nickel rhodium sulfide Ni2RhS4 (space group Imma) by r2SCAN+SOC → MAE/V 0.0032 MJ/m³, magnetocrystalline energy 0.0011 meV per magnetic atom
V4MoRu3 (space group Pmmm) by r2SCAN meta-GGA → spin-wave exchange stiffness D 1610 meV Å², exchange stiffness parameter 8.2 pJ/m
RbRuH2Cl8 (space group P-1) by r2SCAN+rVV10 shifted to the HSE06 gap → α_dir(589 nm) 12 per μm
intermetallic Mg8IrBi2 (space group C2/m) by r2SCAN meta-GGA → EFG tensor eigenvalue V_zz for Ir 7.23 ×10²¹ V/m², (V_xx − V_yy)/V_zz at the Ir site 0.45, Ir NQCC (absolute value) 143 MHz, highest-frequency Ir NQR line 73.7 MHz, (V_xx − V_yy)/V_zz at the Bi site 0.14
NaNpSe2 (space group R-3m) by r2SCAN+rVV10 shifted to the HSE06 gap → α_dir(589 nm) 18 per μm
WZr on amorphous SiO2 by r2SCAN meta-GGA (remark: a learned potential made the glass; the effective work function missed its lab check) → unrelaxed W_sep 2.548 J/m²
europium copper arsenide EuCu4As2 (space group R-3m) by r2SCAN+U → Curie point temperature 38 K, MFA critical temperature T_c 49 K, paramagnetic Curie temperature θ_p 49 K, bandwidth of spin-wave excitations 4.6 meV
intermetallic Sc3Ir2Ag (space group P4/mmm), 193Ir nuclear gamma resonance (NGR) spectrum by r2SCAN meta-GGA → quadrupole splitting ΔE_Q of Ir 0.22 mm/s, EFG tensor eigenvalue V_zz for Ir 1.44 ×10²¹ V/m², (V_xx − V_yy)/V_zz at the Ir site 0.00